Calculated properties

formula, case, functional, remark, CTL (+2/+1) relative to the m-HfO2 VBM [eV]
O vacancy near the monoclinic-HfO2(001)/amorphous-SiO2 interface, "depth 0.8 Å into m-HfO2 measured from interface 2, 2 Hf neighbours", TASK, one site in one model; a lower state of another sort isn't counted; the same calculation in HSE06 missed its lab check, 3.20